At the HSE06 ΔSCF on r2SCAN+rVV10 geometries level, an N atom (in F4H2NW; bonded to 2 H and W) of the adsorbed product of the step O-WF5* + NH3 → O-WF4(NH2)* + HF (earlier: WF6 binds at O-H and loses F as HF) on silanol-terminated SiO<sub>2</sub> (α-cristobalite, (101) face) with 4.9 single ≡Si–OH sites per nm² (adsorption density 0.61 nm⁻²) (remark: its lab check passed, but had no case like this; the product may have lower forms) shows a core-level N 1s binding energy (from the vacuum level of the adsorbate-free surface, calibrated to one measured line) of 404.82 eV. According to r2SCAN ΔSCF on r2SCAN+rVV10 geometries, an N atom (in C2H9N2Si; bonded to 2 H and Si) of the adsorbed product of the step N-SiH(NMe2)2* + NH3 → N-SiH(NH2)(NMe2)* + HNMe2 (earlier: SiH(NMe2)3 binds at N-H and loses NMe2 as HNMe2) on β-Si<sub>3</sub>N<sub>4</sub> (0001) with surface densities of 6.0 nm⁻² for NH<sub>2</sub> and 6.0 nm⁻² for NH (adsorption density 0.67 nm⁻²) (remark: its lab check passed, but had no case like this; the product may have lower forms) has a core-level N 1s binding energy (from the vacuum level of the adsorbate-free surface, calibrated to one measured line) of 402.74 eV, a core-level N 1s binding-energy shift (relative to the substrate's own line) of 2.32 eV, an initial-state part of the N 1s shift (relative to the substrate's own line) of 1.01 eV and a final-state (screening) part of the N 1s shift (relative to the substrate's own line) of 1.31 eV.